Simulation summary

the reaction Ir(acac)3* + H* → Ir(acac)2* + Hacac* on Ir(111) (Hacac: acetylacetone (enol), acac: acetylacetonate) was studied in harmonic transition-state theory on optB88-vdW//rev-vdW-DF2 (remark: the same calculation in rev-vdW-DF2 missed its lab check on barriers; the barrier may be far too high, as the path may not begin at the reactant's lowest pose; only an estimate, as no saddle converged), where its log10 of the forward rate constant in s⁻¹ at 200 °C, per site at unit coverages equals -1.8, its log10 of the forward rate constant in s⁻¹ at 300 °C, per site at unit coverages equals 1.0, its log10 of the forward rate constant in s⁻¹ at 400 °C, per site at unit coverages equals 2.9 and its log10 of the reverse rate coefficient in s⁻¹ per surface site at 300 °C, for unit coverages of the reacting species equals -5.9.

The reaction C2H4(g) → C2H4* (addition to dangling bonds; one C atom bonds to the bare site) at a bare Si atom at a step's edge on otherwise H-passivated 4H-SiC(000-1) surface with bilayer-high steps (neighbouring Si capped by H, 2.62 nm² simulation cell) was studied in r2SCAN+rVV10, where its r(C-Si), bond formed, in the product geometry equals 1.94 Å.

An O atom (bonded to 2 In and 2 Zn; 3.24 Å from the defect) at interstitial H (charge +1; as a hydroxyl; nearest metals Zn at 2.4 Å, Ga at 2.5 Å, Zn at 2.7 Å, Zn at 2.7 Å and Zn at 2.7 Å) in amorphous In-Ga-Zn oxide (In:Ga:Zn = 1:1:4) was studied in r²SCAN (remark: not checked against measurements; a learned potential made the glass; includes a lasting rearrangement of the glass; without the cell's charged background, about 0.2 eV higher per unit of positive charge; with the core hole its sign may differ), where its O 1s BE shift (initial state only) vs. mean O BE of the defect-free film equals -0.02 eV and its initial-state O 1s core-level binding energy shift relative to the same atom in the defect-free structure equals 0.01 eV.

Within r2SCAN+rVV10, one CH4 molecule in SiO2 (amorphous, densified) (static geometry at the minimum-energy site of one simulation cell, centre 2.97 Å from the closest atom of the guest-free glass, closest contact H···O = 2.52 Å) (remark: the glass is a bond-switching model) is found to have a highest harmonic frequency of the guest (host atoms fixed) of 3200 cm^-1, a harmonic wavenumber ν̃ of the 2nd highest guest mode in a rigid glass matrix of 3160 cm^-1, a 3rd largest harmonic wavenumber of the guest species with the host immobilized of 3150 cm^-1, a harmonic vibrational frequency of the guest's 4th highest mode with the glass atoms frozen of 3040 cm^-1, a harmonic vibrational frequency of the guest's 5th highest mode with the glass atoms frozen of 1540 cm^-1 and a harmonic vibrational frequency of the guest's 6th highest mode with the glass atoms frozen of 1530 cm^-1.

SiCl2CH3 on the (111) surface of nickel was studied in rev-vdW-DF2 (remark: this method missed its lab check), where its formation energy relative to CH4(g), SiH4(g), HCl(g) and H2(g) equals -2.91 eV.

Within optB88-vdW//rev-vdW-DF2, the reaction Nb(N(CH3)2)5(g) + 2 SiH4(g) → NbSi2(s) + 5 CH3NCH2(g) + 13/2 H2(g) (remark: this method missed its lab check, putting depositions too far uphill) is found to have an electronic energy of reaction of 5.11 eV, a Gibbs reaction energy at 200 °C, all gases at 1 bar each of -1.51 eV, a Gibbs reaction energy at 300 °C, all gases at 1 bar each of -2.69 eV and a Gibbs reaction energy at 400 °C, all gases at 1 bar each of -3.87 eV.

Within RPBE//r2SCAN+rVV10, the reaction H2O(g) → O(surface) + H2(g) on initially unpassivated RuAl(110) with oxygen adsorbed to an areal density of 8.0 atoms/nm² (periodic surface cell, 1.00 nm² in area) (remark: r2SCAN+rVV10 missed its lab check; a rebuilt layer, which a real surface needn't reach; r2SCAN+rVV10's magnetism here may be an artefact) is found to have a mean reaction energy between zero coverage and this coverage of -0.77 eV.

the reaction [ZrCl2(OH)2(H2O)2](aq) ⇌ [ZrCl2(OH)3(H2O)]⁻(aq) + H⁺(aq) was studied in ωB97M-V/SMD//B3LYP-D4 with no outer waters and a literature proton hydration energy (remark: this method missed its lab check; the method's mean absolute error on like measurements is 4.1 log units), where its pK_a at 25 °C equals 3.2 and its standard Gibbs free energy of reaction at 25 °C equals 18.4 kJ mol⁻¹.

a 4-atom Mg cluster on W(110) (lowest form found, unreacted with the surface) was studied in PBEsol (remark: the same calculation in r2SCAN+rVV10 missed its lab check; the program warned about an electronic state), where its E_(N−1) + E_1 − E_N (adsorbed clusters and isolated adatom) equals 0.11 eV.

An O atom (bonded to 2 In and 1 Zn at 1.96 to 2.07 Å) in amorphous indium gallium zinc oxide with an atomic ratio of In:Ga:Zn = 3:1:2 (defect-free, melt-quenched sample 4) was studied in r²SCAN (remark: such values missed their lab check; a learned potential made the glass), where its ¹⁷O quadrupolar coupling constant C_Q equals -4.25 MHz and its EFG asymmetry parameter η equals 0.62.

Within r²SCAN, N_O in low-density a-InGaZnO4 (5.53 g/cm³) (threefold O site in the pristine host, with Zn at 1.96 Å and In at 2.05 and 2.07 Å) (remark: a learned potential made the glass; not checked against measurements, and a related check on crystals missed; the RPA puts such levels lower in energy; one site in one model; includes a lasting rearrangement of the glass) is found to have a (+1/-1) transition level below the conduction band of 0.86 eV.

Within optB88-vdW//rev-vdW-DF2, the reaction CH3N(CH3)CH2C(CH3)O* → CH3N(CH3)CHC(CH3)O* + H* on Ni-terminated δ-Ni2Si(100) (axes b < a < c) (remark: the same calculation in rev-vdW-DF2 missed its lab check) is found to have an energy barrier for the surface reaction from the adsorbed initial state of 0.90 eV and an E_TS − E(gas-phase reactant) of -1.16 eV.

The reaction ZrCp(NMe2)3 → Zr(C5H5)(NMe2)2* + NMe2* (ZrCp(NMe2)3 = (cyclopentadienyl)tris(dimethylamido)zirconium) on a-HfO2 slab with 6.7 surface OH per nm² (1.19 nm² of surface per supercell) was studied in rev-vdW-DF2//r2SCAN+rVV10 (remark: r2SCAN+rVV10 missed its lab check on barriers; a lower path may exist; includes a rearrangement of the surface; one patch of a glass that a learned potential made; the saddle may be that of another motion), where its activation barrier relative to the adsorbed state equals 1.51 eV.

Within HSE06, Al2CaZn2 (space group I4/mmm) (r2SCAN-relaxed structure) is found to have a ρλ along the a axis at constant λ of 11.3 ×10⁻¹⁶ Ω m², a resistivity–mean free path product for transport along c, constant-λ approximation of 12.5 ×10⁻¹⁶ Ω m² and a ρ·λ (constant-MFP model, with ρ taken as 3/Tr σ) of 11.7 ×10⁻¹⁶ Ω m².

Within HSE06-D3(BJ)//r2SCAN+rVV10 with a ωB97M-V cluster correction, the etch step (*Si)2(*SiCl)Si• + CH3Cl(g) → (*Si)2(*SiCl)SiCl + CH3(g) (the dangling bond taking Cl from CH3Cl) on Si(100)-(2×1):Cl with one Cl on each dimer atom (periodic surface cell, 1.18 nm² in area) (remark: r2SCAN+rVV10 missed its lab check on barriers; semilocal DFT tends to lower or remove radicals' barriers) is found to have an E_a from the adsorbed state of 0.54 eV, an energy of the TS referenced to the separated reactants of 0.25 eV, a reverse barrier height referenced to the adsorbed products of 0.87 eV and a highest overall barrier between any state and a later state, with the desorption step counted of 0.54 eV.

the formation of the SnCl3⁺/Cl⁻ ion pair in electron collisions with free SnCl4 molecules was studied in ωB97M-V//ωB97X-D3(BJ) (remark: not checked against measurements), where its thermochemical threshold at 0 K equals 8.64 eV.

Within r2SCAN-D4//ωB97X-D3(BJ), the gas-phase dissociative ionization e⁻ + Al(C5Me5) → Al⁺ + C5Me5 + 2 e⁻ (remark: not checked against measurements) is found to have a thermochemical threshold at 0 K of 9.81 eV.

the gas-phase dissociative electron attachment e⁻ + TaFCl4 → TaCl4⁻ + F was studied in B2GP-PLYP-D3(BJ)//ωB97X-D3(BJ) (remark: not checked against measurements; a ground state's spin is unsure), where its thermochemical threshold at 0 K equals 3.65 eV.

Within transition-state theory on optB88-vdW//r2SCAN+rVV10, RuO4 adsorbed on a full inhibitor layer of butylamine (bound by BuNH2 → C4H10N* + ½ H2; 2.5 per nm²), less one molecule per cell, on clean (0001) facet of Ru (1.57 nm² of surface per supercell) (remark: not checked against measurements; a better pose may have been missed; the adsorbed precursor has a lower state, perhaps behind a barrier; with estimated vibrations) is found to have a molecular desorption activation energy from the local Arrhenius slope at 250 °C of 4.34 eV, a log10 of the molecular desorption rate constant in s⁻¹ at 150 °C of -34.0, a log10 of the molecular desorption rate constant in s⁻¹ at 250 °C of -24.1 and a log10 of the molecular desorption rate constant in s⁻¹ at 350 °C of -17.4.

Within scalar-relativistic r2SCAN, an isolated pair of neutral Ca and Ge atoms (lowest electronic state found) is found to have a highest occupied molecular orbital energy at a separation of 0.5 Å of -3.15 eV, a highest occupied molecular orbital energy at a separation of 0.6 Å of -3.46 eV, a highest occupied molecular orbital energy at a separation of 0.7 Å of -3.48 eV, a highest occupied molecular orbital energy at a separation of 0.8 Å of -3.03 eV, a highest occupied molecular orbital energy at a separation of 0.9 Å of -3.21 eV and a highest occupied molecular orbital energy at a separation of 1 Å of -3.76 eV.

Ge-H hydrolysis of Ge(GeH3)(OH)2-H by H2O (Ge cluster model, aqueous) (microsolvated by 3 additional waters, in pure water, associative channel) was studied in r2SCAN-D4/SMD//B3LYP-D4 (remark: this method missed its lab check; the change with temperature is unreliable; ωB97M-V's barriers for Ge and SiGe are far above those from measured etch rates), where its log10 of the reaction rate per bond in 1/s from the Eyring equation for pure water at 80 °C equals -5.9 and its log10 of the reaction rate per bond in 1/s from the Eyring equation for pure water at 160 °C equals -4.1.

An O atom (of a hydroxyl; neighbours Zn at 1.97 Å (which has 4 O), In at 2.28 Å (6 O), In at 2.45 Å (6 O); H at 0.992 Å; 0.99 Å from the defect) at interstitial H (charge -1; as a hydroxyl; nearest metals In at 2.6 Å, Zn at 2.6 Å, In at 2.7 Å, In at 2.8 Å and Zn at 2.9 Å) in amorphous indium gallium zinc oxide with an atomic ratio of In:Ga:Zn = 10:1:1 was studied in HSE06 ΔSCF on r2SCAN geometries (remark: a learned potential made the glass; it may ionize in a larger cell; metals trap two of the electrons, and in HSE06 such forms are almost never as stable as charge +1; without the cell's charged background, about 0.2 eV higher per unit of positive charge), where its O 1s core-level binding energy shift relative to the O average in the defect-free film equals 1.38 eV.

Within HISS, N_O in amorphous In-Ga oxide (In:Ga = 1:2) (remark: a learned potential made the glass; not checked against measurements, and a related check on crystals missed; a single hole may be bound too weakly) is found to have a standard deviation among sites of the thermodynamic charge transition level (+1/0) of 0.58 eV, a standard deviation among sites of the thermodynamic charge transition level (0/-1) of 0.69 eV, a standard deviation over sites of the (+1/0) transition level above the valence band maximum of 0.61 eV and a standard deviation over sites of the (0/-1) transition level above the valence band maximum of 0.68 eV.

Within r²SCAN, Si3Ge (P-4m2) doped with aluminum to 7.5×10²⁰ cm⁻³ (2.08% of the silicon sites) (ordered alloy, periodic array of neutral dopants, site beside 2 Si and 2 Ge, at the undoped r2SCAN lattice, site symmetry mm2) (remark: not checked against measurements; another form is close in energy, and other methods may prefer it) is found to have a mean Al nearest-neighbour bond length of 2.432 Å, a minimum nearest-neighbor bond length d_min of Al of 2.424 Å, a longest bond distance from Al to its first coordination shell of 2.440 Å, an Al off-centering distance of 0.01 Å, a mean nearest-neighbour distance at the substitution site in the pristine host of 2.379 Å and a mean Δa/a_0 (free cell) of 0.124 %.